At the PET-MAD-S 1.6 (machine-learned potential) level, MgYPd in Pnma, No. 62 shows a formation energy of -0.70 eV/atom.
According to HSE06, Ga2ScAlO6 in R3, No. 146 has a formation energy of -2.69 eV/atom.
At the vdW-DF-cx level, a sheet of Ti2Sn3S4Se6 in Cm (1 layer) shows a formation energy of -0.69 eV/atom.
At the r2SCAN+D3(BJ) level, Ca2W2N5 in C2/m, No. 12 shows a formation energy of -0.97 eV/atom.
According to PET-OMAD-S (machine-learned potential), Mg2PdAu8 in C2/m, No. 12 has a formation energy of -0.34 eV/atom.
According to PBEsol, Ru2PtNiAl4 in P4/mmm has a formation energy of -0.80 eV/atom.
According to PBEsol, TiRuRhAl in F-43m, No. 216 has a formation energy of -0.96 eV/atom.
At the PET-MAD-S 1.6 (machine-learned potential) level, BaCu2Sb2 in P4/nmm, No. 129 shows a formation energy of -0.55 eV/atom.
According to r2SCAN, Mn8GaGe3 in Amm2, No. 38 has a formation energy of -0.13 eV/atom.
According to SOGGA11, Zr4FeRu3Co16 in P-43m, No. 215 (remark: doubtful: it includes the strain energy of another functional's geometry) has a formation energy of -0.15 eV/atom.
At the MACE-MPA-0 (machine-learned potential) level, Hf2Nb2Se3STe4 in P1, No. 1 (remark: doubtful: it includes the strain energy of another functional's geometry) shows a formation energy of -0.87 eV/atom.
At the HSE06 level, Sn2SiTeSe2S in Cm, No. 8 shows a formation energy of -0.37 eV/atom.